We ran DFT-HSE06 on tetragonal Pt4MnY2As3 (No. 115) and found that its magnetic moment per atom is 0.50 μB per atom. When orthorhombic AgCoFeV (No. 47) is calculated with DFT (LDA) (remark: doubtful), the magnetic moment per atom is 0.23 μB per atom. We ran DFT (LDA) on cubic Co5Ti (No. 216) and found that its magnetic moment per atom is 0.96 μB per atom. We ran DFT-r2SCAN on tetragonal Al3PtFe2 (No. 123) (-1% uniaxial strain along [100]) and found that its magnetic moment per atom is 0.09 μB per atom. We ran DFT-PBEsol on CaLaFe4Pb4 (P4/mmm) and found that its magnetic moment per atom is 1.00 μB per atom. We ran DFT-PBEsol on hexagonal FeGaCu2O4 (No. 187) (+0.75% shear strain between [1-100] and [0001]) and found that its magnetic moment per atom is 0.12 μB per atom. When hexagonal V2WS4Se2 (No. 187) is calculated with r2SCAN+D3(BJ), the magnetic moment per atom is 0.21 μB per atom. We ran DFT (LDA) on hexagonal Ni5Pd (No. 189) and found that its magnetic moment per atom is 0.59 μB per atom.